DFT results

Calculations on Ge on C's site next to Mg on C's site in C (Fd-3m) (charge +1, spin 1/2, about Cs symmetry, nucleus: Ge with 4 C at 1.85 to 2.35 Å and 1 Mg at 2.25 Å, part of the defect, 2.45 Å from the atom with the most spin) with HSE06 hybrid DFT (remark: the isotropic part lacks core polarization) yield a principal ⁷³Ge hyperfine value (smallest in size) of 21.6 MHz, a principal ⁷³Ge hyperfine value (middle in size) of 22.8 MHz and a principal ⁷³Ge hyperfine value (largest in size) of 25.8 MHz. Calculations on interstitial Pd in amorphous ZrB₂ (largest interstitial voids as initial sites, relaxed, arithmetic mean over sites) with RPBE on r2SCAN geometries (remark: not checked against measurements; a learned potential made the glass) yield a solution energy (against bulk Pd) of -0.36 eV. With r2SCAN+rVV10, we obtain for a surface W atom (bonded to O, H and 10 W; 1.2 Å below the adsorbate-free surface's top heavy atom) beside the adsorbed product of the step MeOH → OMe* + H* (MeOH dissociates at a bond to H) on W(110) surface with a 1/2 ML (2×1) oxygen overlayer in threefold sites (adsorbed at an areal density of 0.88/nm²) (remark: the product may have lower forms) a bond length W-O of 2.05 Å, a bond length W-H of 2.08 Å, a shortest bond length W-W of 2.64 Å and a longest bond length W-W of 3.20 Å. Calculations on the band of the O-H stretch of hydrogen-bonded OH bonded to Ga and In (one mode per cell) at the reacting site after the step O-H* + O-SiH2(NEt2)* → (O)2SiH2* + HNEt2 (earlier: SiH2(NEt2)2 binds at O-H and loses NEt2 as HNEt2) on amorphous InGaZnO₄ surface with 6.9 OH groups per nm² (supercell cross-section 1.2 nm²) with DFT (PBEsol) (remark: not checked against measurements; one small patch, and a learned potential made the glass; the product may have lower forms; rough, from few k-points) yield an infrared intensity (per cell, summed over both in-plane directions) of 2400 km/mol. Calculations on the aqueous cleavage of the Si-Si bond of SiH(SiH3)2-SiH3 (a cluster model of silicon) by F⁻ (3 further explicit waters, etchant at 1 mol/L, associative path) with ωB97M-V/SMD//B3LYP-D4 (remark: this method missed its lab check) yield a Gibbs energy barrier at 25 °C (largest rise from the reactants or any minimum reached first) of 109.8 kJ/mol, a log10 of the Eyring rate per bond in s⁻¹ (25 °C, 1 mol/L of etchant) of -6.4 and a log10 of the second-order Eyring rate constant per bond in L mol⁻¹ s⁻¹ (25 °C, dilute limit) of -6.4. Calculations on a F interstitial in molybdenum disilicide (No. 139) (F incorporated from HF with loss of H₂, at its preferred site coordinated to 1 Si and 1 Mo) with r2SCAN meta-GGA (remark: not checked against measurements) yield a solution energy (without zero-point energy) of 5.16 eV and a solution energy (with zero-point energy) of 5.12 eV. With rev-vdW-DF2, we obtain for SiCl₄ adsorbed on Si-terminated MnP-type RhSi(011) (axes b < a < c) precovered with 20.2 Rh per nm² (cell cross-section 1.58 nm^2) (remark: this method missed its lab check on clean surfaces) an adsorption energy (negative if bound) of -0.82 eV. Calculations on Se on As's site next to a vacancy of Ga in zinc-blende GaAs (F-43m) (charge -2, atom: Ga with 3 As at 2.45 to 2.46 Å and 1 Se at 2.48 Å, 2.5 Å from the defect) with r2SCAN meta-GGA yield a Bader charge of Ga (ground state) of 0.72 e and a change in the Bader charge of Ga (from the perfect crystal) of 0.05 e. With PBE0-D4//rev-vdW-DF2, we obtain for gaseous TiC17H35NO5 in the saturated vapor over solid Ti2(C8H14NO2)2(OiPr)6 (C8H14NO2 has SMILES COCCN=C(C)C=C(C)[O-]) (molecular solid, space group P1̄, 1 formula unit in the primitive cell, assumed isostructural with the zirconium analog) (remark: the same calculation in rev-vdW-DF2 missed its lab check on differences between like compounds; melting and decomposition are ignored; this method overstates metal-organics' vapor pressures, on average over tenfold; a very soft mode may overstate the entropy and pressure) a mole fraction (at the temperature where the vapor pressure is 1 Torr) of 1. With HSE06 on r2SCAN geometries, we obtain for a Zn atom (bonded to 5 O; 2.60 Å from the defect) at an O vacancy holding two H (charge +2; as one H on metal and a hydroxyl; the missing O was bonded to 1 In and 2 Ga; nearest metals Ga at 1.9 Å, In at 2.1 Å, Ga at 2.5 Å, In at 3.1 Å and Ga at 3.5 Å) in In-Ga-Zn oxide (amorphous, 2:3:1 metal atomic ratio) (remark: such values missed their lab check; a learned potential made the glass) a quadrupole coupling C_Q of ⁶⁷Zn of -14.6 MHz. Calculations on antipolar orthorhombic (Pbca) ZrO2 with Ho on 18.8% of the cation sites and compensating vacancies on 4.69% of the O sites (stress-free, one quasi-random Zr26Ho6O61 cell) with HSE06 on r2SCAN+rVV10 geometries (remark: not checked against measurements; the polar phase is strongly distorted; a more distorted form of the stress-free polar phase is lower; the antipolar phase is strongly distorted; a more distorted form of the stress-free antipolar phase is lower; 4f levels left out) yield a highest filled level relative to the polar Pca21 phase's (aligned at the anions) of -0.01 eV and a lowest empty level relative to the polar Pca21 phase's (aligned at the anions) of -0.02 eV. With optB88-vdW on rev-vdW-DF2 geometries, we obtain for an ordered monolayer of the alcohol C12H26O (R-OH → RO* + ½ H2, R = dodecyl) on unmodified gold (111) (areal density 4.58 nm⁻², 1-molecule supercell) (remark: this kind of calculation missed its lab check; such changes were mostly too negative; noisy by about 0.05 eV; without the herringbone reconstruction) a change in work function on coating of -0.88 eV. With r2SCAN+rVV10//rev-vdW-DF2, we obtain for decomposition of adsorbed Rh(CH₂CHCH₂)(CO)₂ to adsorbed Rh(CH₂CHCH₂)(CO) and adsorbed CO on Rh(211) with 11.2 preadsorbed H atoms per nm² (cell cross-section 1.07 nm^2) (remark: the same calculation in rev-vdW-DF2 missed its lab check on clean surfaces' barriers; the slab's lower magnetic state isn't used; it binds differently on the clean surface) an energy of the transition state less that on the clean surface, both relative to the gas of 1.02 eV. With r2SCAN+rVV10, we obtain for a parallel-plate capacitor of wurtzite-type Al₀.₆₇Sc₀.₃₃N(0001) with both Mo(110) plates grounded (8 cation planes thick, ordered alloy with zigzag chains of the rarer cation, bcc Mo strained to fit the film, single domain, with Mg in place of all the outermost cations at its top interface) (remark: not checked against measurements; an interface reacted; such voltages were far off in lab checks, mostly with the wrong sign) a built-in voltage (top electron barrier minus bottom, at zero displacement field) of 0.28 V. Calculations on polar orthorhombic (Pca21) ZrO2 ((011) film at -1% biaxial strain, uniform polarization reversal with the polar and spacer layers swapping roles) with r2SCAN+rVV10 yield a mean travel of the anions relative to the cations of 0.590 Å and an effective charge of an anion over its travel of -1.98 e. Calculations on the gas-phase dissociative ionization e⁻ + SeH(NMe2) → SeH + NMe2⁺ (rearranged) + 2 e⁻ with B2GP-PLYP-D3(BJ)//ωB97X-D3(BJ) (remark: not checked against measurements) yield a thermochemical threshold energy at 0 K of 7.73 eV.